Hf2IrAl5 (C2/m), on the lattice of Ti2IrAl5 / DFT (PBEsol) / mean density of states in a window of roughly ±0.2 eV centred on EF 0.421 states/eV per atom
Sn4Cu2Ag (#12) / HSE06 hybrid DFT / mean density of states in a window of roughly ±0.2 eV centred on EF 0.349 states/eV per atom / arithmetic mean of the Voigt and Reuss shear moduli 20.92 GPa / Hill Young's modulus EH 57.02 GPa / Voigt-Reuss-Hill Poisson ratio ν_VRH 0.363 / polycrystalline longitudinal sound velocity 3.506 km/s / isotropic aggregate VS 1.626 km/s
Mo2TaS4 (#12), on the lattice of VMo2S4 / DFT-LDA / mean density of states in a window of roughly ±0.2 eV centred on EF 0.560 states/eV per atom
In2KTlO2 (#8), at 6 GPa / MGGAC / mean density of states in a window of roughly ±0.2 eV centred on EF 0.104 states/eV per atom
In2Cu2Rh4BC (#139), +4.5% shear strain between [110] and [001] / DFT (PBEsol) / mean density of states in a window of roughly ±0.2 eV centred on EF 0.324 states/eV per atom / ΔE vs. the undeformed cell 2.445 meV/atom / shear stress component 1.421 GPa
Sn5Ag2 (#12), on the lattice of Ag2In5 / HISS+SOC (remark: doubtful) / mean density of states in a window of roughly ±0.2 eV centred on EF 0.335 states/eV per atom
Re7Ta2 (#164) / r2SCAN meta-GGA / mean density of states in a window of roughly ±0.2 eV centred on EF 0.696 states/eV per atom
Fe2Pt3Ni2 (Cm), -2% biaxial strain in the (010) plane / rMS-RPBEl / mean density of states in a window of roughly ±0.2 eV centred on EF 0.836 states/eV per atom / spin polarization ratio near the Fermi energy -47.71 % / highest spin magnetic moment among all atomic sites 3.031 Bohr magnetons